According to PBE0, GaAl5As2P4 (Pm) (remark: doubtful: it includes the strain energy of another functional's geometry) has an energy of mixing from GaAl5As6 and GaAl5P6 in the Pmm2 structure of 4.807 meV/atom.